Crystal; Space group; Functional; Remark; Result
Y6AlGaC2; Fm-3m; r2SCAN; -; Γ-point frequency of the computational cell's topmost phonon branch 511.4 1/cm
CdHg4S3Te2; Cm; r2SCAN; -; Γ-point frequency of the computational cell's topmost phonon branch 271.7 1/cm
SrBiSbSnO6; R3; MACE-MPA-0 (machine-learned potential); -; Γ-point frequency of the computational cell's topmost phonon branch 587.1 1/cm
Hg2Tl4Cl3F; C222; PET-MAD-S 1.6 (machine-learned potential); -; Γ-point frequency of the computational cell's topmost phonon branch 193.8 1/cm
Mn3CdTe4; P-43m; r2SCAN; not the ground state; "Γ-point frequency of the computational cell's topmost phonon branch 185.9 1/cm; maximum local spin moment 4.609 μ_B; mixing enthalpy with respect to F-43m CdTe and F-43m MnTe -7.939 meV/atom"
Rb4Li2BiSb; Amm2; r2SCAN; -; "Γ-point frequency of the computational cell's topmost phonon branch 426.9 1/cm; mixing enthalpy with respect to Cmcm Rb2LiBi and Cmcm Rb2LiSb 0.255 meV/atom"
Mn2FeSi3; Cmmm; SevenNet-0 (machine-learned potential); -; Γ-point frequency of the computational cell's topmost phonon branch 451.9 1/cm
Mg4Bi2AsPO12; Amm2; SevenNet-l3i5 (machine-learned potential); -; Γ-point frequency of the computational cell's topmost phonon branch 1049 1/cm